{"formula": "gaseous AsBr2⁻", "case": "singlet, anion of: arsenic dibromide", "xc": "ωB97X-D3(BJ)", "remark": "a ground state's spin is unsure", "As–Br interatomic distance (central atom to ligand) [Å]": 2.411, "Br–As–Br angle [deg]": 98}